Calculated properties

Within optB88-vdW on rev-vdW-DF2 geometries, an ordered monolayer of the carboxylic acid C5H10O2 (R-COOH → RCOO* + ½ H2, R = butyl) on bare Cu(111) (3.64 molecules per nm², 1 per cell) (remark: not checked against measurements; noisy by about 0.05 eV) is found to have a work function of the bare surface of 5.08 eV.

Within HISS, a pair made of a Se substitutional and interstitial H (Se_Si–H_i) in diamond cubic elemental silicon (N↑ − N↓ equivalent to 0 μB at q = +1 and 1 μB at q = 0) (remark: depends on the cell's size; this method missed its lab check) is found to have a (+1/0) CTL above the VBM of 1.39 eV and a (+1/0) CTL below the CBM of 0.03 eV.

Within r²SCAN+rVV10, bulk rutile (P42/mnm) TiO2 (remark: not checked against measurements) is found to have a volume per cation of 31.00 Å³.

An O atom (bonded to 1 In and 2 Ga at 1.87 to 2.17 Å) in a-InGaZnO (In:Ga:Zn = 2:3:1) (undefected host, quenched structure no. 1) was studied in HSE06 on r²SCAN geometries (remark: such values missed their lab check; a learned potential made the glass), where its C_Q(¹⁷O) equals 4.43 MHz.